{"compound": "Mg2PdAg", "space_group": "Fm-3m", "method": "DFT-PBEsol", "density of states within about 0.2 eV of the Fermi level [states/eV per atom]": 0.328, "mean Fermi velocity [10⁵ m/s]": 10.89, "shear modulus (Hill average) [GPa]": 31.95, "Young's modulus (Hill average) [GPa]": 85.52, "elastic constant C11 [GPa]": 105.2, "elastic constant C12 [GPa]": 79.82}
{"compound": "Ti2TaCN2", "space_group": "Imm2", "method": "DFT (r2SCAN)", "density of states within about 0.2 eV of the Fermi level [states/eV per atom]": 0.358, "Drude plasma energy (mean over directions) [eV]": 6.605, "resistivity times mean free path, ρλ (mean over directions) [10⁻¹⁶ Ω m²]": 8.233}
{"compound": "Ta2Sn", "space_group": "I4/mmm", "method": "DFT (r2SCAN)", "density of states within about 0.2 eV of the Fermi level [states/eV per atom]": 0.384, "mean Fermi velocity [10⁵ m/s]": 5.512, "Drude plasma energy (mean over directions) [eV]": 4.342, "Drude plasma energy (in the basal plane) [eV]": 4.133, "Drude plasma energy (along c) [eV]": 4.732, "resistivity times mean free path, ρλ (mean over directions) [10⁻¹⁶ Ω m²]": 16.94}
{"compound": "SrMgAgAl2", "space_group": "Imm2", "method": "DFT (r2SCAN)", "density of states within about 0.2 eV of the Fermi level [states/eV per atom]": 0.469, "Drude plasma energy (mean over directions) [eV]": 5.163, "resistivity times mean free path, ρλ (mean over directions) [10⁻¹⁶ Ω m²]": 14.36}
{"compound": "Y2Au2Al", "space_group": "Cmmm", "method": "DFT-PBEsol", "density of states within about 0.2 eV of the Fermi level [states/eV per atom]": 0.628, "shear modulus (Hill average) [GPa]": 33.19, "Young's modulus (Hill average) [GPa]": 87.89, "Poisson's ratio (Hill average)": 0.324, "longitudinal speed of sound in a polycrystal [km/s]": 3.743, "transverse speed of sound in a polycrystal [km/s]": 1.911}
{"compound": "NbMo4Si", "space_group": "Amm2", "system": "+2% uniaxial strain along [001]", "method": "HISS", "density of states within about 0.2 eV of the Fermi level [states/eV per atom]": 0.573, "energy relative to the unstrained cell [meV/atom]": 5.671, "uniaxial stress, positive in tension [GPa]": 6.051}
{"compound": "ZrRu4Al3", "space_group": "P4/mmm", "method": "TM", "density of states within about 0.2 eV of the Fermi level [states/eV per atom]": 0.735}
{"compound": "Si3CSn2", "space_group": "Imm2", "system": "+1.5% biaxial strain in the (100) plane, other dimensions held", "method": "DFT-PBEsol", "density of states within about 0.2 eV of the Fermi level [states/eV per atom]": 0.195, "energy relative to the unstrained cell [meV/atom]": 5.406, "mean in-plane stress, positive in tension [GPa]": 2.756}